Crystal & System & Method & Remark & Harmonic frequency [cm^-1] \\
\hline
amorphous SiO$_2$ with a surface OH density of 4.1 nm⁻² & band of the twist of CH2 bonded to C and Si (mixed with the rock of CH3 bonded to C; the higher in wavenumber of 2 such; one mode per cell) at the reacting site after the step O-H* + O-Si(nPr)Cl2* → (O)2Si(nPr)Cl* + HCl (earlier: Si(nPr)Cl3 binds at O-H and loses Cl as HCl), 1.5 nm² surface cell & DFT-PBEsol & such values missed their lab check in r2SCAN+rVV10; one small patch, and a learned potential made the glass; the product may have lower forms & 1183 \\